Within DFT (r2SCAN), ScTiCu₄ZnAl (space group P4/mmm, #123) is found to have a Sc 3d projected DOS at the Fermi level (states/eV per Sc atom) of 0.83, a Ti 3d projected DOS at the Fermi level (states/eV per Ti atom) of 0.80, a Cu 3d projected DOS at the Fermi level (states/eV per Cu atom) of 0.087, a Zn 3d projected DOS at the Fermi level (states/eV per Zn atom) of 0.015 and an Al 3p projected DOS at the Fermi level (states/eV per Al atom) of 0.20.
La₂Ga₃Al₂ (space group Cmcm, #63) was studied in DFT (r2SCAN), where its La 5d projected DOS at the Fermi level (states/eV per La atom) equals 0.60, its La 4f projected DOS at the Fermi level (states/eV per La atom) equals 0.078, its Ga 4s projected DOS at the Fermi level (states/eV per Ga atom) equals 0.036, its Ga 4p projected DOS at the Fermi level (states/eV per Ga atom) equals 0.22 and its Al 3p projected DOS at the Fermi level (states/eV per Al atom) equals 0.24.
Fe2NbSn (space group Fm-3m) was studied in DFT (r2SCAN), where its Fe 3d projected DOS at the Fermi level (states/eV per Fe atom) equals 0.54, its Nb 4d projected DOS at the Fermi level (states/eV per Nb atom) equals 0.27, its Sn 5s projected DOS at the Fermi level (states/eV per Sn atom) equals 0.010 and its Sn 5p projected DOS at the Fermi level (states/eV per Sn atom) equals 0.12.
Nb₄Ru₅Ir₄ (space group I4/m, #87) was studied in DFT (r2SCAN), where its Nb 4d projected DOS at the Fermi level (states/eV per Nb atom) equals 0.42, its Ru 4d projected DOS at the Fermi level (states/eV per Ru atom) equals 0.62 and its Ir 5d projected DOS at the Fermi level (states/eV per Ir atom) equals 0.58.
Within DFT (r2SCAN), Mg₄AgAu₃ (space group R-3m, #166) is found to have an Ag 4d projected DOS at the Fermi level (states/eV per Ag atom) of 0.028 and an Au 5d projected DOS at the Fermi level (states/eV per Au atom) of 0.046.
Ca₃Ga₂Si₄ (space group C2/m, #12) was studied in DFT (r2SCAN), where its Ca 3d projected DOS at the Fermi level (states/eV per Ca atom) equals 0.42, its Ga 4s projected DOS at the Fermi level (states/eV per Ga atom) equals 0.041, its Ga 4p projected DOS at the Fermi level (states/eV per Ga atom) equals 0.25 and its Si 3p projected DOS at the Fermi level (states/eV per Si atom) equals 0.17.
Within DFT (r2SCAN), Ti₇Ga₂ (space group P-3m1, #164) is found to have a Ti 3d projected DOS at the Fermi level (states/eV per Ti atom) of 1.04, a Ga 4s projected DOS at the Fermi level (states/eV per Ga atom) of 0.019 and a Ga 4p projected DOS at the Fermi level (states/eV per Ga atom) of 0.24.
CePtAl₂ (space group Cmcm, #63) was studied in DFT (r2SCAN), where its Ce 5d projected DOS at the Fermi level (states/eV per Ce atom) equals 0.62, its Ce 4f projected DOS at the Fermi level (states/eV per Ce atom) equals 0.87, its Pt 5d projected DOS at the Fermi level (states/eV per Pt atom) equals 0.12 and its Al 3p projected DOS at the Fermi level (states/eV per Al atom) equals 0.29.
Sc₂Ir₃Ga (space group P-3m1, #164) was studied in DFT (r2SCAN), where its Sc 3d projected DOS at the Fermi level (states/eV per Sc atom) equals 0.040, its Ir 5d projected DOS at the Fermi level (states/eV per Ir atom) equals 0.042, its Ga 4s projected DOS at the Fermi level (states/eV per Ga atom) equals 0.001 and its Ga 4p projected DOS at the Fermi level (states/eV per Ga atom) equals 0.012.
Within DFT (r2SCAN), CuNiRhS4 (space group Imma) is found to have a Cu 3d projected DOS at the Fermi level (states/eV per Cu atom) of 0.33, a Ni 3d projected DOS at the Fermi level (states/eV per Ni atom) of 0.23, a Rh 4d projected DOS at the Fermi level (states/eV per Rh atom) of 0.19 and a S 3p projected DOS at the Fermi level (states/eV per S atom) of 0.33.
RhPdAgSn (space group F-43m, #216) was studied in DFT (r2SCAN), where its Rh 4d projected DOS at the Fermi level (states/eV per Rh atom) equals 1.00, its Pd 4d projected DOS at the Fermi level (states/eV per Pd atom) equals 0.36, its Ag 4d projected DOS at the Fermi level (states/eV per Ag atom) equals 0.062, its Sn 5s projected DOS at the Fermi level (states/eV per Sn atom) equals 0.051 and its Sn 5p projected DOS at the Fermi level (states/eV per Sn atom) equals 0.50.
Within DFT (r2SCAN), FeB₂ (space group P6₃/mmc, #194) is found to have a Fe 3d projected DOS at the Fermi level (states/eV per Fe atom) of 0.64 and a B 2p projected DOS at the Fermi level (states/eV per B atom) of 0.082.
anti-Th3P4-type La₄Sb₃ was studied in r²SCAN+rVV10, where its La 5d projected DOS at the Fermi level (states/eV per La atom) equals 1.58, its La 4f projected DOS at the Fermi level (states/eV per La atom) equals 0.16, its Sb 5s projected DOS at the Fermi level (states/eV per Sb atom) equals 0.010 and its Sb 5p projected DOS at the Fermi level (states/eV per Sb atom) equals 0.17.
HfNbSi2P2 (space group P4mm) was studied in DFT (r2SCAN), where its Hf 5d projected DOS at the Fermi level (states/eV per Hf atom) equals 0.31, its Nb 4d projected DOS at the Fermi level (states/eV per Nb atom) equals 0.39, its Si 3p projected DOS at the Fermi level (states/eV per Si atom) equals 0.11 and its P 3p projected DOS at the Fermi level (states/eV per P atom) equals 0.17.
Ba6Au5 (space group Immm) was studied in DFT (r2SCAN), where its Ba 5d projected DOS at the Fermi level (states/eV per Ba atom) equals 1.02 and its Au 5d projected DOS at the Fermi level (states/eV per Au atom) equals 0.051.
Within DFT (r2SCAN), Mg2ZnAl2 (space group C2/c) is found to have a Zn 3d projected DOS at the Fermi level (states/eV per Zn atom) of 0.009 and an Al 3p projected DOS at the Fermi level (states/eV per Al atom) of 0.28.